DFT results

LDA predicts that a sheet of Sb2S3 (R-3m) (3 layers) has an ionization energy of 5.78 eV.
GGA-PBE gives SiO2 (010) (Pna21, #33) (7.1-Å-thick slab) an ionization energy of 8.04 eV. Measurements on SiO2 (amorphous) find an ionisation energy of 9.4 eV.
HSE06@PBE gives Ga2PAs (11-20) (P3m1, #156) (7.8-Å-thick slab) an ionization energy of 5.72 eV.
HSE gives the (11-20) surface of KLuF4 (R-3m) (3.9 Å film) an ionization energy of 9.60 eV.